DFT results

Within r2SCAN meta-GGA, Fe_Ni in SnNiO3 (R3c) (1-in-8 replacement) (remark: doubtful: the moment doesn't fit the electron count, so bands are partly filled on this k-mesh) is found to have a total spin magnetic moment of the cell of 2.156 μB and a largest local spin magnetic moment μ_spin of 3.731 μB. Within HSE06 hybrid DFT, V_Co[0] in Sn2AgAuCo (P3m1) (30-atom simulation cell) (remark: doubtful) is found to have a total spin magnetic moment of the cell of 6.418 μB. Within DFT (PBEsol), Sn substituting for Bi in BiTlF6 (R-3) (1 in 4) (remark: doubtful: it relaxed to a cell whose proportions differ from the given one's by over 8%) is found to have a total spin magnetic moment of the cell of 0.426 μB and a largest local spin magnetic moment μ_spin of 0.052 μB. In_Fe in rhombohedral FeBiO3 (1-in-8 replacement) was studied in r²SCAN+rVV10, where its total spin magnetic moment of the cell equals 5 μB and its largest local spin magnetic moment μ_spin equals 3.912 μB. Ge_Ga (site 4 of 6) in Ga3P2As (P3m1) (1-in-18 replacement) was studied in TASK (remark: doubtful), where its total spin magnetic moment of the cell equals 0.253 μB and its largest local spin magnetic moment μ_spin equals 0.045 μB. Within DFT (PBEsol), Ti_Sc (site 1 of 2) in Sc4Y3LaO12 (Pm) (1-in-8 replacement) is found to have a total spin magnetic moment of the cell of 1 μB and a largest local spin magnetic moment μ_spin of 0.597 μB. Cl_Se (site 1 of 3) in wurtz-stannite Cu2MgSiSe4 (1-in-16 replacement) was studied in DFT (PBEsol), where its total spin magnetic moment of the cell equals 1 μB and its largest local spin magnetic moment μ_spin equals 0.237 μB. Within PBEsol+SOC, Mo_Cd in stannite-type SnCdCu2Te4 (1-in-4 replacement) (remark: doubtful: the moment doesn't fit the electron count, so bands are partly filled on this k-mesh) is found to have a total spin magnetic moment of the cell of 1.241 μB, a largest local spin magnetic moment μ_spin of 0.884 μB and a largest single-atom μ_orb (magnitude) of 0.028 μB. Within DFT-LDA, a neutral Ga vacancy (site 1 of 4) in Ga2AlN3 (Pm) (48-atom cell) is found to have a total spin magnetic moment of the cell of 3 μB and a largest local spin magnetic moment μ_spin of 0.718 μB. Se_Al in YAP (AlYO3) (1-in-8 replacement) was studied in DFT (PBEsol), where its total spin magnetic moment of the cell equals 1 μB and its largest local spin magnetic moment μ_spin equals 0.309 μB. Sb_S in Mg6SSe5 (C2/m) (1-in-4 replacement) was studied in PBEsol+D3 (remark: doubtful), where its total spin magnetic moment of the cell equals 0.292 μB and its largest local spin magnetic moment μ_spin equals 0.115 μB. Within r²SCAN+SOC, Pt_Mg (site 2 of 2) in Mg2SiO4 (P-3m1) (doped with 25% platinum) is found to have a total spin magnetic moment of the cell of 1.94 μB, a largest local spin magnetic moment μ_spin of 1.335 μB and a largest single-atom μ_orb (magnitude) of 0.422 μB. Within DFT (PBEsol), Na_Sr in BiSrBaAt (R3m) (1-in-7 replacement) (remark: doubtful) is found to have a total spin magnetic moment of the cell of 0.499 μB and a largest local spin magnetic moment μ_spin of 0.069 μB. Within TPSS, Fe_In in delafossite InAgO2 (doped with 14.3% iron) is found to have a total spin magnetic moment of the cell of 2.916 μB and a largest local spin magnetic moment μ_spin of 2.530 μB. Within r²SCAN+D4, Zn_Cu in HCuOF (P21/c) (1-in-8 replacement) is found to have a total spin magnetic moment of the cell of 1 μB and a largest local spin magnetic moment μ_spin of 0.725 μB. Within DFT-LDA, As_O (site 1 of 2) in tetragonal Pb3O4 (1-in-16 replacement) is found to have a total spin magnetic moment of the cell of 0.961 μB and a largest local spin magnetic moment μ_spin of 0.456 μB. Within DFT (PBEsol), V_P[0] (site 2 of 2) in In8N3P2As3 (Pm) (32-atom simulation cell) (remark: doubtful: the moment doesn't fit the electron count, so bands are partly filled on this k-mesh) is found to have a total spin magnetic moment of the cell of 0.569 μB and a largest local spin magnetic moment μ_spin of 0.031 μB. A neutral Al vacancy in SrAlNbO5 (C2/c) (32-atom cell) was studied in r2SCAN meta-GGA (remark: doubtful), where its total spin magnetic moment of the cell equals 3 μB. Within r²SCAN+rVV10, Cr_Ti in rhombohedral TiBaO3 (doped with 25% chromium) is found to have a total spin magnetic moment of the cell of 2 μB and a largest local spin magnetic moment μ_spin of 1.683 μB. Within HSE06 hybrid DFT, Bi_Te (next to 1 Cd and 3 Hg) in HgCd3S2Te2 (R3m) (1-in-8 replacement) (remark: doubtful) is found to have a total spin magnetic moment of the cell of 0.000 μB and a largest local spin magnetic moment μ_spin of 0.000 μB. Within N12, Sb_Zn (site 1 of 8) in Zn2STe (P3m1) (1-in-24 replacement) (remark: doubtful: the moment doesn't fit the electron count, so bands are partly filled on this k-mesh) is found to have a total spin magnetic moment of the cell of 0.500 μB and a largest local spin magnetic moment μ_spin of 0.094 μB. Within DFT-LDA, N_O (site 2 of 3) in RbSO2H (C2/m) (1-in-16 replacement) is found to have a total spin magnetic moment of the cell of 1 μB and a largest local spin magnetic moment μ_spin of 0.606 μB. Within r2SCAN meta-GGA, V_As[0] (site 1 of 2) in AlGa6P5As2 (Cm) (42-atom simulation cell) is found to have a total spin magnetic moment of the cell of 1 μB and a largest local spin magnetic moment μ_spin of 0.190 μB. V_P[0] (next to 2 Al and 2 In) in Al7InP3As5 (Cm) (48-atom simulation cell) was studied in r2SCAN meta-GGA (remark: doubtful), where its total spin magnetic moment of the cell equals 0.333 μB and its largest local spin magnetic moment μ_spin equals 0.038 μB.